According to DFT-PBEsol, GaAl$_2$P$_2$As (space group I$\bar{4}$m2, no. 119) has a B$_0$ of 81 GPa.
At the rVV10 level, FeI$_4$ (space group Cmmm, no. 65) shows a net spin moment of 0.0 μB per atom.